Computed values

amorphous SiO2 with 4.1 OH per 100 Å² of surface, reaction CH3O3S* + H2O → MeSO3H + OH* at a full inhibitor layer of methanesulfonic acid (bound by MeSO3H + OH* → CH3SO3* + H2O; 3.4 per nm²), supercell area of 1.45 nm² by r²SCAN+rVV10 (remark: one patch of a glass that a learned potential made; the slab has a lower form) → length of the new O-Si bond in the product 1.61 Å